Calculated properties

LiAu(IO3)4 in P-1 by r2SCAN with spin–orbit coupling -> valence-band spin splitting 0.00 meV, VB spin-splitting coefficient α 0.00 eV Å, conduction-band spin splitting 0.00 meV, spin-splitting coefficient αCB 0.00 eV Å
YNi3Co4O12 in Im-3 by r2SCAN+U -> ⟨V_Bader⟩(Y) 11.3 Å³, ⟨V_Bader⟩(Ni) 8.3 Å³, ⟨V_Bader⟩(Co) 6.9 Å³, ⟨V_Bader⟩(O) 9.7 Å³
CsRb2CuCl5 in Ibam by r2SCAN+rVV10 -> hole effective mass along b 2.5 m_0, hole effective mass along [001] 4.2 m_0, hole eff. mass (a direction) 33 m_0
Ba4SrPa3O12 in Im-3m by r²SCAN -> EFG Vzz (Ba) 0.07 ×10²¹ V/m², (Vxx − Vyy)/Vzz at the Ba site 0.05, unsigned quadrupole coupling constant (QCC) of Ba 0.415 MHz, maximum barium nuclear quadrupole resonance (NQR) frequency 0.208 MHz, EFG Vzz (Sr) 0.00 ×10²¹ V/m²
CaTaVIr2 in I-4m2 by r²SCAN -> compression modulus 161 GPa
Pt4Sn12Bi in Im-3 by r²SCAN -> ⟨V_Bader⟩(Pt) 25.0 Å³, ⟨V_Bader⟩(Sn) 25.1 Å³, ⟨V_Bader⟩(Bi) 31.2 Å³
LiPbAcS3 in P2_1/m by r2SCAN+rVV10 -> splitting of the top two valence bands 0.18 eV
LaAu2(SO4)4 in C2/m by r²SCAN -> net magnetization 0.0 μB per atom
Rb2PtI5 in Cmmm by r2SCAN+rVV10 -> reflectance at 450 nm 10 %, reflectance at 550 nm 20 %, reflectance at 633 nm 27 %, reflectance at 650 nm 32 %
NaTh2P3 in Immm by r2SCAN+rVV10 -> E above hull 35 meV/atom, cohesive energy per atom 5.43 eV atom⁻¹, theoretical density 6.22 g/cm³, E_form (SOC) -1.349 eV atom⁻¹
HfAu4 in Pnma by r²SCAN -> rigidity modulus 46.6 GPa, modulus of elasticity 128 GPa, ν 0.37, theoretical density 18 g/cm³, bulk modulus 163 GPa, elastic anisotropy (universal index) 0.63
GdRhCl6 in C2 by r2SCAN+rVV10 -> me* (6° from [101]) 1.2 m_0, b-axis electron effective mass 5.0 m_0, me* (5° from [10−1]) 23 m_0
Mg5Zn2Al in P6_3/mmc by r²SCAN -> D(EF) 0.29 per eV per atom
Ag4In3Sn2 in C2/m by r²SCAN -> Bader partial charge averaged over Ag sites -0.30 e, Bader partial charge averaged over In sites 0.32 e, Bader partial charge averaged over Sn sites 0.11 e
Sc4MgNi in F-43m by r²SCAN -> unsigned quadrupole coupling constant (QCC) of Ni 31.6 MHz, maximum nickel nuclear quadrupole resonance (NQR) frequency 15.8 MHz
C22H30N12O8Zn in P-1 by r2SCAN+rVV10 -> E_form -0.3 eV atom⁻¹